## ThSi2-type barium digermanide
r2SCAN+D4 results
ΔHf: -0.58 eV per atom

## LiBaB9O15 (R-3c)
revPBE+D3 results
ΔHf: -2.44 eV per atom

## hexagonal gallium(III) nitride
r²SCAN results
ΔHf: -0.65 eV per atom
observed: formation enthalpy = -37.7 kcal/mol (standard heat of formation extracted from N2 equilibrium pressure curve, equilibrium N2 pressure)

## CsNbB2O6 (Pmn2_1, No. 31)
PBEsol results
ΔHf: -2.57 eV per atom